Formula, Symmetry, System, Method, Result
Sr2Pd3AlSn4, "P-4m2, no. 115", -, r2SCAN meta-GGA, volume 23.5 Å³/atom
Sr2MnSbO6, "I4/m, no. 87", 121Sb Mössbauer effect, r2SCAN meta-GGA, isomer shift against InSb (Sb) 8.01 mm/s; quadrupole coupling (Sb) 4.40 mm/s; field gradient Vzz (Sb) -10.0 ×10²¹ V/m²; field gradient's asymmetry (Sb) 0.00